Calculated properties

crystal, case, method, remark, E_vac − E_VBM [eV]
MgSnS2, "atomically thin sheet, uniaxial strain of +2% parallel to the shortest primitive vector", GGA-PBE, doubtful, 6.2
BiBr3, atomically thin sheet, SCAN, -, 7.6
Sc2Te3, "atomically thin sheet, uniaxial strain of -1% parallel to the shortest primitive vector", HSE, -, 5.7
SnSSe, atomically thin sheet, GGA-PBE, -, 6.2
InS, "atomically thin sheet, in the InSe lattice", GGA-PBEsol, -, 6.2
InSbSeTe2, atomically thin sheet, DFT-LDA, doubtful, 5.6
AuGaBr4, atomically thin sheet, GGA-PBEsol, -, 5.5
SnGeO2, "atomically thin sheet, uniaxial strain of +2.4% parallel to the shortest primitive vector", GGA-PBEsol, -, 5.4
In5GaSe6, "atomically thin sheet, isotropic in-plane strain of +4.8%", TPSS, -, 5.8
YOBr, "atomically thin sheet, in the SbOBr lattice", r²SCAN, -, 7.5
Sn2SSe3, atomically thin sheet, GGA-PBE, -, 6.0
Sn2Ge2P2IBr, "sheet, +1.5% biaxial strain in its plane", GGA-PBE, doubtful, 5.3
WTe2, atomically thin sheet, rev-vdW-DF2, -, 4.9
SnO, "sheet, +1% uniaxial strain in its plane, at right angles to a shortest lattice vector", GGA-PBEsol, -, 5.5
GeSb2Te4, atomically thin sheet, PW91, doubtful, 4.6
ZrPtS4, atomically thin sheet, GGA-PBEsol, -, 5.9
In2SeS, sheet, GGA-PBE, doubtful, 6.2
Sb2S3, "sheet, +2.4% uniaxial strain along a shortest lattice vector", GGA-PBE, -, 5.9
Sb2SeTe2, "sheet, -0.75% uniaxial strain along a shortest lattice vector", WC, doubtful, 4.8
Sb2Te3, "atomically thin sheet, isotropic in-plane strain of +1%", r²SCAN, -, 5.1
HfSSe, "sheet, +1% biaxial strain in its plane", HSE06@PBE, -, 6.4
VSSe, sheet, PW91, doubtful, 5.4
MoTe2, atomically thin sheet, GGA-PBEsol, -, 4.9
WMoS2Se2, "atomically thin sheet, isotropic in-plane strain of +1.5%", HSE06@PBE, -, 5.7
SnGeSe2, "atomically thin sheet, isotropic in-plane strain of +1.2%", GGA-PBE, "doubtful: the k-points may have missed a band edge, or a crossing of bands", 4.9
PtPI, "atomically thin sheet, isotropic in-plane strain of +4%", GGA-PBE, doubtful, 4.4
InGaSe2, "sheet, +1.6% uniaxial strain along a shortest lattice vector", GGA-PBEsol, doubtful, 5.8
WSTe, atomically thin sheet, GGA-PBEsol, doubtful, 4.4
ScTeCl, "sheet, +2% uniaxial strain along a shortest lattice vector", HSEsol, -, 7.6
HfSn2S4Se2, "atomically thin sheet, isotropic in-plane strain of +2.4%", GGA-PBE, doubtful, 6.5
Pt3TeSSe4, "sheet, +1.6% uniaxial strain along a shortest lattice vector", SCAN, doubtful, 6.0
Hf2S3Se, atomically thin sheet, GGA-PBE, -, 6.1